Simulation summary

| formula | symmetry | system | theory | remark | result |
|---|---|---|---|---|---|
| clean Al(111) surface | - | C atom (in C5H5; bonded to H and 2 C, and to Al of the surface) of the adsorbed product of the step RuCp2 → Ru(C5H5)* + C5H5*, coverage 0.91 per nm² | r2SCAN+rVV10 | the product may have lower forms | internuclear distance of the carbon-hydrogen bond 1.08 Å; carbon–carbon bond length 1.43 Å; C–Al bond length to the surface 2.35 Å; z − z(top heavy atom of the adsorbate-free surface) 2.6 Å |
| Zr-site co-substituted BaZrO₃ perovskite (1 In + 1 Nb, 8-f.u. cell) | - | lowest arrangement found, stress-free, space group P-1 | DD-PBE0 on r2SCAN+rVV10 geometries | not checked against measurements; its symmetry isn't settled | calculated bandgap energy 4.28 eV |
| initially clean GaN(101̄0) after adsorption of 18.3 H atoms per nm² | - | 0.99 nm² cell | rev-vdW-DF2//r2SCAN+rVV10 | a rebuilt layer, which a real surface needn't reach | surface-modification-induced change in vacuum level relative to the electrostatic potential at the slab center 0.48 eV |
| bare Si(100), with buckled dimers (p(2×2)) | - | N atom (bonded to C and Ta) of intact adsorbed Ta(NtBu)(NEt2)3, coverage 0.42 per nm² | r2SCAN ΔSCF on r2SCAN+rVV10 geometries | its lab check passed, but had no case like this; at best metastable, as a reacted form is lower | E_B(N 1s) (adsorbate-free surface E_vac = 0, calibrated to one experimental line) 402.32 eV |
| clean Co(0001) surface | - | surface Co atom (bonded to 9 Co, and to O of the adsorbate; 0.1 Å below the adsorbate-free surface's top heavy atom; one of 2 alike) beside intact adsorbed MoOCl4, coverage 1.19 per nm² | RPBE ΔSCF on r2SCAN+rVV10 geometries | its lab check passed, but had no case like this; at best metastable, as a reacted form is lower; about the mean of a spin-split line | Co 2p3/2 BE shift from the substrate signal -0.07 eV |
| 4H-SiC | - | Ti_Si-P_Si, 4H polytype, charge +1, on the Si site with 4 C at 1.88 to 1.89 Å | r2SCAN | - | q_Bader(C) for one atom 3.4 Å from the defect center (higher of 2 distinct values at this distance) -2.50 e; Bader effective charge of an individual Si atom at a distance of 3.5 Å from the defect center 2.74 e; mean Bader charge on 3 Si atoms at 4.1 Å from the defect centre 2.73 e; Bader effective charge of an individual Si atom at a distance of 4.6 Å from the defect center 2.74 e |
| amorphous oxide of In and Zn in the atomic ratio 2:1 | - | O atom (bonded to 4 In; to 3 In without the defect; 3.92 Å from the defect) at an O vacancy (charge 0; the missing O was bonded to 3 In and 1 Zn; nearest metals Zn at 1.8 Å, In at 1.8 Å, In at 2.5 Å, In at 2.7 Å and Zn at 3.8 Å) | r2SCAN | such values missed their lab check; a learned potential made the glass | ¹⁷O quadrupole coupling C_Q (eQV_zz/h) 2.20 MHz; EFG asymmetry parameter η 0.28 |
| HF* → F* + H* on tetragonal WSi₂(112), Si termination, F precoverage 16.9 nm⁻² | - | 1.24 nm² cell | optB88-vdW//rev-vdW-DF2 | the same calculation in rev-vdW-DF2 missed its lab check on clean surfaces' barriers; the layer has a lower arrangement that the search missed; the surface itself rearranges; may include a further rebuilding of the surface | transition-state energy referenced to the vapor-phase reactant 0.73 eV; transition-state destabilization relative to the clean surface, both energies referenced to the gas (positive = less stable) 0.63 eV |
| amorphous InGaZnO₄ (a-InGaZnO₄) | - | O atom (bonded to 1 Ga and 2 Zn; 3.28 Å from the defect) at interstitial H (charge +1; as a hydroxyl; nearest metals In at 2.5 Å, Zn at 2.5 Å, Zn at 2.5 Å, Ga at 2.8 Å and Zn at 3.1 Å) | r2SCAN | not checked against measurements; a learned potential made the glass; without the cell's charged background, about 0.2 eV higher per unit of positive charge; with the core hole its sign may differ | O 1s binding energy shift in the initial-state approximation, relative to the O mean in the pristine film 0.47 eV; defect-induced initial-state shift in the O 1s binding energy of the same atom 0.10 eV |
| HfZrO4 | Pc | Si on Hf's site next to W on Hf's site, an ordered alloy, in its lowest form at each charge | r2SCAN | not checked against measurements | relaxation volume in charge state +2 with the Fermi level at the valence band maximum -4.1 Å^3; relaxation volume in charge state +2 with the Fermi level at the conduction band minimum 0.1 Å^3; ∂E^f/∂ε_biax, (001) plane, tensile ε > 0, q = +2, E_F = VBM -49 meV/%; strain derivative of the defect formation energy under uniaxial tension along [100], charge state +2, Fermi level at the VBM -117 meV/% |
| amorphous In-Ga oxide (In:Ga = 3:1) | - | In atom (with a share of the trapped electrons; neighbours O at 2.13, 2.16, 2.22 and 2.23 Å; nearest metal Ga at 2.68 Å; 1.6 Å from the defect) at an O vacancy (charge 0; the missing O was bonded to 2 In and 1 Ga; nearest metals In at 1.6 Å, Ga at 1.6 Å, In at 2.3 Å, In at 3.2 Å and Ga at 3.5 Å) | LAK on r2SCAN geometries | such values missed their lab check, which had only other elements; a learned potential made the glass | C_Q(¹¹⁵In) -149 MHz; EFG asymmetry parameter η 0.74 |
| Nb transport along the (112̄1)/[11̄00] symmetric tilt grain boundary in hexagonal close-packed Ru | - | - | RPBE | the same calculation in r2SCAN missed its lab check | segregation energy from the Ru lattice interior, most stable bulk site as reference (negative = stable segregation) -0.32 eV |